formula & symmetry & system & theory & remark & electron effective mass m* [m_0] \\
\hline
SrGaAlSe4 & P4/nbm & - & GGA-PBEsol & - & 0.30 \\
CdZn4SeTe4 & Imm2 & - & SG4 & - & 0.08 \\
FeSbSe & No. 14 & (001) plane strained biaxially by +1.2% & GGA-PBEsol & - & 0.77 \\
K2Sb2TeSe3 & P1 & on the lattice of Rb2Sb2TeSe3 & HLE17 & - & 0.66 \\
Li2Ba2BiSb & Imma & +2% biaxial strain in the (001) plane & GGA-PBEsol & doubtful: the gap is so narrow that the bands may be inverted & 0.55 \\
GeSi$_2$O$_6$ & No. 21 & (001) in-plane biaxial strain of +1.6%, no out-of-plane cell relaxation & mBJ & - & 0.64 \\
HfSiC$_2$ & No. 186 & - & GGA-PBEsol & - & 0.48 \\
SnC & No. 160 & - & GGA-PBEsol & - & 0.08 \\
Mg2HgZn2Se5 & R3m & - & AK13 & - & 0.27 \\
LiH$_4$PCO$_3$ & No. 14 & - & r²SCAN+D3(BJ)-ATM & - & 0.61 \\
Ba2AlGaSn2H2 & P3m1 & +1.5% uniaxial strain along [0001] & GLLB-SC & - & 0.06 \\
LaAlGeN$_2$O$_2$ & No. 156 & - & r²SCAN & - & 0.47 \\
Bi$_2$WO$_6$ & No. 41 & (100) plane strained biaxially by +2% & r²SCAN & - & 1.19 \\
CaPb$_2$O$_5$ & No. 15 & - & mBJ & - & 0.34 \\
SbNO2F6 & Cmmm & - & r²SCAN & doubtful & 7.16 \\
BeP2 & P21/c & - & GGA-PBEsol & doubtful & 0.45 \\